According to r²SCAN, hexagonal B4 Ca1 Ta1 (P6/mmm) has a magnetization M of 0.0 μB/atom. According to HSE, hexagonal O6 Sc1 Ta3 (P6322) has a magnetization M of 0.0 μB/atom. At the rev-vdW-DF2 level, orthorhombic Ag4 Br1 (Cmcm) shows a magnetization M of 0.0 μB/atom. At the r2SCAN+rVV10 level, tetragonal Mg1 P2 (P41212) shows a magnetization M of 0.0 μB/atom. At the GGA-PBEsol level, hexagonal C2 Nb3 Se1 (P63/mmc) shows a magnetization M of 0.0 μB/atom. According to r2SCAN+D4, tetragonal O4 Se1 Te1 (P42/m) has a magnetization M of 0.0 μB/atom. At the r²SCAN level, tetragonal ordered Ba2GaTa0.125Nb0.875O6 (I4mm) shows a magnetization M of 0.0 μB/atom. At the r²SCAN level, tetragonal Au1 Cu1 Si1 Te4 Zn1 (I-4) shows a magnetization M of 0.0 μB/atom. According to r²SCAN, triclinic Lu4 O12 Zr3 (P-1) has a magnetization M of 0.0 μB/atom. At the r²SCAN level, Fe5Co24 (I-43m) shows a magnetization M of 2.0 μB/atom. At the r2SCANh level, rhombohedral Cd1 Ga12 P12 S1 (R3) shows a magnetization M of 0.0 μB/atom. At the HSE level, hexagonal Be1 Li1 P1 (P63mc) shows a magnetization M of 0.0 μB/atom. According to r2SCAN+rVV10, hexagonal S6 Th2 Zr1 (P-62m) has a magnetization M of 0.0 μB/atom. At the r²SCAN level, willemite (Zn2SiO4) shows a magnetization M of 0.0 μB/atom. According to r²SCAN, tetragonal Be2 Cu3 Zn1 (P4/mmm) has a magnetization M of 0.0 μB/atom. At the r²SCAN level, pyrite-type SiP2 (Pa-3) shows a magnetization M of 0.0 μB/atom. According to r²SCAN, trigonal Ca1 Nb2 O6 (P-3) has a magnetization M of 0.0 μB/atom. At the r²SCAN level, monoclinic Ga2 Nb4 O13 (C2/m) shows a magnetization M of 0.0 μB/atom. At the r²SCAN level, orthorhombic B1 Rh2 (Pbcn) shows a magnetization M of 0.0 μB/atom. At the r²SCAN level, SrCa3Te4 (Pm-3m) shows a magnetization M of 0.0 μB/atom. At the r2SCAN+rVV10 level, orthorhombic Al2 As3 Tl1 (Cmc21) shows a magnetization M of 0.0 μB/atom. According to r2SCANh, orthorhombic Bi2 O13 Pb2 Ti4 (Imm2) has a magnetization M of 0.0 μB/atom. According to HSE, triclinic Al9 C10 Mg5 Y1 (P1) has a magnetization M of 0.0 μB/atom. At the r²SCAN level, rhombohedral As3 Ga3 Ge1 (R3) shows a magnetization M of 0.0 μB/atom.